1. TiSi2 (titanium disilicide) (Fddd), free-standing (111) nanofilm (thickness 0.87 nm), a < b < c setting, 14 atomic layers, Si-terminated on both faces with the cut 0.28 Å above the next Si layer, ordered F adlayer of 4.4 atoms/nm² on the top face: r2SCAN height of F above the film's highest atom 1.00 Å, shortest distance from adsorbed F to Si 1.62 Å